Simulation summary

MgCd2F6 (space group No. 164) was studied in DFT-PBEsol, where its density equals 5.530 g/cm³, its mean distance to the nearest neighbour equals 2.205 Å, its lattice constant a equals 3.740 Å, its lattice constant c equals 9.000 Å and its mean distance from the Mg site to its 8 nearest neighbours equals 2.195 Å.